r²SCAN gives potassium indium bromide (K₃InBr₄) [I4/mmm] an electron effective mass of 0.42 electron masses. HISS gives a nanosheet of RhTeBr [P3m1] (1 monolayer) a theoretical smallest direct gap of 3.159 eV. HSE06 gives a (100)-cut slab of Ca-Pt-Ga compound CaPt₂Ga₂ (thickness t ≈ 8 Å (ordered-cell indices), Eu substitution at the outermost Ca sites) a theoretical band gap of 0.00 eV. rSCAN predicts that Be₂MgHg₂Se₃Te₂ [Cm] has an onset of strong absorption (10 per μm) of 2.307 eV, a reflectance at 589 nm of 28.33 %, a refractive index at 589 nm of 3.243, an extinction coefficient at 589 nm of 0.310, a refractive index at 193 nm of 2.024 and an extinction coefficient at 193 nm of 2.142. MACE-MPA-0 (machine-learned potential) predicts that a neutral oxygen monovacancy (site 8 of 8) in strontium calcium tin oxide (SrCa₃Sn₄O₁₂) [Pm] (supercell size: 40 atoms, reference: pure elements) has a formation energy of 4.41 eV. PBEsol predicts that a neutral germanium antisite on the gallium site (site 2 of 3) in barium gallium germanide (Ba₄Ga₃Ge) [Pmm2] (supercell size: 32 atoms, reference: pure elements) has a formation energy of -0.51 eV. optB88-vdW predicts that the Sr-Pt-In compound SrPt₂In₂ [P2₁/m] (remark: doubtful: it includes the strain energy of another functional's geometry) has a formation energy of -0.70 eV per atom. PBEsol gives neutral interstitial palladium in Ba-Pt-Pd-Au compound Ba₆Pt₂PdAu [R3] (supercell size: 30 atoms, reference: pure elements) a formation energy of -0.51 eV. PET-OMAD-S (machine-learned potential) predicts that a (100)-oriented surface of Ti-Nb-Ga compound Ti₄NbGa₃ [I4/mmm] (8.7 Å thick film) has a surface energy of 1.78 J/m². r2SCAN+SOC predicts that a (001)-oriented surface of barium iridium phosphide (BaIrP) [Cmce] (15.4 Å thick film) has a work function of 3.90 eV. LDA predicts that magnesium cadmium mercury telluride (MgCdHgTe₃) [Cm] has an electron effective mass of 0.05 electron masses. PET-MAD-S 1.6 (machine-learned potential) predicts that Zn₃STeSe [Cc] has a formation energy of -0.80 eV per atom. PBEsol gives the (001) surface of TiCoP [Pnma] (10.2 Å film) a density of states within about 0.2 eV of the Fermi level of 0.794 states/eV per atom. HSE06 gives Te substituting for S (next to 2 Sn and 1 Ti) in a sheet of TiSn3S2Se6 (12.5% Te) a height between the outermost atoms of 3.500 Å, a mean distance from the doped site to its 3 nearest neighbours of 2.847 Å and a change in area per atom of 0.788 %. PET-OMat-S (machine-learned potential) predicts that Ti substituting for Ta in Ta2Ru5As [Pbam] (1 in 8) has a substitution energy of -0.33 eV. PBEsol gives the Mg-Au-Ag compound Mg₂Au₉Ag [P4/mmm] a density of states within about 0.4 eV of the Fermi level of 0.296 states/eV per atom.